Compound, Symmetry, Method, Electronic DOS in a window of about ±0.2 eV centered on the Fermi energy [states/eV per atom], ⟨vF⟩ [10⁵ m/s]
AuBa2Mg, #38, LDA, 0.752, 3.413